Computed values

With PBE+D3(BJ), we obtain for orthorhombic CaMg3H8 (Immm) (P = 3 GPa) an electron effective mass of 0.61 mₑ. Calculations on Mg3CdS4 (P-43m) (-3% biaxial strain in the (111) plane) with DFT (PBEsol) yield an electron effective mass of 0.23 mₑ.